Formula	Symmetry	Theory	Result
MnAl2TeO8	Cmmm	r2SCAN+U	hole mass (along a) 1.3 m_e; hole mass (along b) 1.8 m_e; hole mass (along c) 2.3 m_e
Fr3KCl4	Cmmm	r2SCAN+rVV10	hole mass (along a) 1.1 m_e; hole mass (along c) 1.1 m_e; hole mass (along b) 7.9 m_e